compound, system, theory, remark, nuclear quadrupole coupling constant C_Q of ⁶⁷Zn [MHz]
InGaZnO₄ (amorphous), "Zn atom (bonded to 6 O at 1.95 to 2.27 Å), defect-free, melt-quenched sample 7", HSE06 on r2SCAN geometries, such values missed their lab check; a learned potential made the glass, -19.3